Calculated properties

## Cu₈In (100) surface (No. 139), film thickness 11.6 Å
DFT-LDA results
electronic DOS in a window of about ±0.2 eV centered on the Fermi energy: 0.346 states/eV per atom

## KPbF2Br (Cmcm), (100) surface, 8.9 Å film
HSE06 hybrid DFT results
CBM depth below vacuum: 1.93 eV